r2SCAN+rVV10 gives a bilayer of α-In2Se3 (fourfold side up) on α-In2Se3 (fourfold side down) midway between AbBcA BaCcB and AbBcA CbAaC stacking (ε_biaxial = -4%, registry given bottom first, anions in caps) (remark: not checked against measurements; a layer's own planes slip at some shifts, so it may keep its form only by symmetry) an energy relative to AbBcA BaCcB stacking of 16.69 meV per unit cell and an interlayer spacing between the facing atomic planes of 3.264 Å.